DFT results

Crystal & Symmetry & Theory & Computed band gap [eV] \\
\hline
rhombohedral Li7Cu5Mn12O32 & R3, #146 & r2SCAN+U & 0.00 \\